Task: estimate the r2SCAN ΔSCF on r2SCAN+rVV10 geometries result for a surface Hf atom (bonded to 6 O, and to O of the adsorbate; 1.6 Å below the adsorbate-free surface's top heavy atom; one of 2 alike) beside the adsorbed product of the step O-Ti(OiPr)3* + H2O → O-Ti(OH)(OiPr)2* + iPrOH (earlier: Ti(OiPr)4 binds at O-H and loses OiPr as iPrOH) on hydroxylated monoclinic HfO2(-111), with 2.3 terminal OH and 2.3 bridging OH per nm² (coverage 0.76 per nm²) (remark: its lab check passed, but had no case like this; the product may have lower forms; less sure for a transition metal in a compound).
Answer: E_B(Hf 4f7/2) − E_B(substrate Hf 4f7/2) 0.14 eV, initial-state contribution to the Hf 4f7/2 core-level shift relative to the substrate peak -0.01 eV and relaxation contribution to the Hf 4f7/2 chemical shift with respect to the substrate peak 0.15 eV